1. TaNbCo4Al2 (P4/mmm): SevenNet-l3i5 (machine-learned potential) (remark: without LO-TO splitting) top zone-centre optical mode 298 1/cm